We ran r2SCAN+rVV10 on the reaction Hf(NMe2)4 → Hf(NMe2)3* + NMe2* (Hf(NMe2)4 = tetrakis(dimethylamido)hafnium) at a full inhibitor layer of benzaldehyde (bound by benzaldehyde → C7H5O* + ½ H2; 2.5 per nm²) on Ru (0001), bare (1.57 nm² cell) (remark: an unconfirmed saddle; the inhibitors move aside, over an unknown barrier) and found that its transition-state Bader charge of the reacting Ru atom is 0.21 e, its transition-state Bader charge of the reacting Hf atom is 2.46 e and its transition-state Bader charge of the reacting N atom is -1.10 e.